Computed values

GaMg<sub>5</sub> (#65); DFT (r2SCAN); shear modulus: 23.5 GPa; Young's modulus: 59.8 GPa; negative ratio of transverse to axial strain: 0.27; density: 2.53 g cm⁻³; bulk modulus under hydrostatic loading: 43.8 GPa; A^U: 0.33
AuCd-type IrMo; DFT (r2SCAN); elastic constant C<sub>11</sub>: 628 GPa; elastic constant C<sub>12</sub>: 182 GPa; elastic constant C<sub>13</sub>: 218 GPa; elastic constant C<sub>22</sub>: 641 GPa; elastic constant C<sub>23</sub>: 169 GPa; elastic constant C<sub>33</sub>: 585 GPa